DFT results

| compound | space group | case | method | remark | result |
|---|---|---|---|---|---|
| AlNbO4 | Pnc2 | +2.4% uniaxial strain along [100], other dimensions held | SevenNet-0 (machine-learned potential) | - | elastic strain energy 6.234 meV/atom; uniaxial stress (tension positive) 7.866 GPa |
| MgTe | Fm-3m | +1.5% biaxial strain in the (111) plane | vdW-DF3-opt1 | - | elastic strain energy 3.622 meV/atom; average in-plane stress (σxx + σyy)/2 (tensile > 0) 1.458 GPa |
| PtHfS₄ | P3̄m1 | biaxially strained by +2% in the (0001) plane, cell otherwise fixed | rVV10 | - | elastic strain energy 9.774 meV/atom; average in-plane stress (σxx + σyy)/2 (tensile > 0) 3.642 GPa |
| ordered CaAuAs₀.₅P₀.₅ | P3m1 | +3.6% shear, axes [0001] and [112̄0] | vdW-DF-cx | - | elastic strain energy 2.509 meV/atom; shear stress 1.050 GPa |
| Na2YBiTe4 | P2/m | -2% biaxial strain in the (100) plane | r2SCAN meta-GGA | - | elastic strain energy 4.560 meV/atom; average in-plane stress (σxx + σyy)/2 (tensile > 0) -1.157 GPa |
| ordered Sn₀.₂Ge₀.₈S₀.₂Se₀.₈ | R3m | uniaxial [0001] strain of -1% | DFT-LDA | doubtful: it relaxed to a cell whose proportions differ from the given one's by over 8% | elastic strain energy 0.368 meV/atom; uniaxial stress (tension positive) -0.524 GPa |
| ordered In₀.₄Ga₀.₆P₀.₆As₀.₄ | R3m | biaxial ε∥ = +1%, (112̄0) plane | MACE-MPA-0+D3(BJ) (machine-learned potential) | - | elastic strain energy 1.958 meV/atom; average in-plane stress (σxx + σyy)/2 (tensile > 0) 1.321 GPa |
| Ni₂YSi₂ | I4/mmm | biaxial ε∥ = +1%, (110) plane | PET-OMAD-S (machine-learned potential) | - | elastic strain energy 1.864 meV/atom; average in-plane stress (σxx + σyy)/2 (tensile > 0) 2.057 GPa |
| Y2Se3 | C2/m | -1.5% biaxial strain in the (001) plane | PET-OMat-S (machine-learned potential) | - | elastic strain energy 3.494 meV/atom; average in-plane stress (σxx + σyy)/2 (tensile > 0) -1.305 GPa |
| Ga2AlPSb2 | P3m1 | +1% biaxial strain in the (10-10) plane | HISS | - | elastic strain energy 2.316 meV/atom; average in-plane stress (σxx + σyy)/2 (tensile > 0) 1.423 GPa |
| SnSi₆C | P4̄2m | biaxial ε∥ = -1.2%, (001) plane | GFN1-xTB (tight binding) | - | elastic strain energy 2.346 meV/atom; average in-plane stress (σxx + σyy)/2 (tensile > 0) -1.595 GPa |
| barium zirconium oxide | I4/mcm | +4.5% shear, axes [110] and [001] | r2SCAN meta-GGA | - | elastic strain energy 8.401 meV/atom; shear stress 4.053 GPa |
| AlCo₂Ge₂ | P3̄m1 | biaxial ε∥ = -2%, (0001) plane | PET-OMat-S (machine-learned potential) | - | elastic strain energy 8.695 meV/atom; average in-plane stress (σxx + σyy)/2 (tensile > 0) -5.252 GPa |
| InGa7Se6S2 | P3m1 | +1% uniaxial strain along [11-20] | MACE-MPA-0+D3(BJ) (machine-learned potential) | - | elastic strain energy 0.548 meV/atom; uniaxial stress (tension positive) 0.706 GPa |
| zirconium disulphide | R3̄m | biaxial ε∥ = -0.5%, (0001) plane | r²SCAN+D3(BJ) | - | elastic strain energy 0.601 meV/atom; average in-plane stress (σxx + σyy)/2 (tensile > 0) -0.847 GPa |
| rock-salt yttrium(III) nitride | Fm3̄m | uniaxial [001] strain of +1.5% | TM | - | elastic strain energy 2.856 meV/atom; uniaxial stress (tension positive) 4.269 GPa |